Simulation summary

Within MN12-SX, YZn3Sb3 in P63/mmc is found to have a calculated smallest direct gap of 0.606 eV. Within PBEsol, CdInAlSe3Te in P1 is found to have a hole mass (harmonic mean over directions) of 0.250 m_e, a shear modulus (Hill average) of 17.23 GPa, a Young's modulus (Hill average) of 43.75 GPa, a Poisson's ratio (Hill average) of 0.270 and a longitudinal speed of sound in a polycrystal of 3.237 km/s. Within MS1, VPd3 in Pm-3m is found to have a calculated band gap of 0.00 eV. HfTi4S4Se6 in P3m1 (-1.2% uniaxial strain along [1-100]) was studied in rVV10 (remark: without LO-TO splitting), where its highest zone-center phonon equals 340 cm⁻¹.